Calculated properties

triclinic CuTiO$_3$ (P$\bar{1}$) by PBEsol => magnetization M 0.00 μB per atom
tetragonal K$_3$NiO$_2$ (P4$_2$/mnm), -3% biaxial (110) strain at constant perpendicular cell length by PBEsol => magnetization M 0.17 μB per atom
tetragonal ScPt$_2$Ni (I4/mmm) by PBEsol+SOC => magnetization M 0.12 μB per atom
trigonal Co$_2$Ga$_2$Se$_5$ (P$\bar{3}$m1), cell parameters taken from Mn$_2$Ga$_2$Se$_5$ by HSE06 => magnetization M 0.22 μB per atom
orthorhombic Mn$_3$CuAl$_4$ (Pmmm) by BLYP => magnetization M 0.64 μB per atom
tetragonal Co$_3$Ga$_2$ (P4/mmm) by r²SCAN (remark: doubtful) => magnetization M 0.57 μB per atom
tetragonal Sr$_2$LuRuO$_6$ (P4/mmm) by HSE06 (remark: not the ground state) => magnetization M 0.27 μB per atom
Ti2CoCu (I4/mmm) by r²SCAN => magnetization M 0.28 μB per atom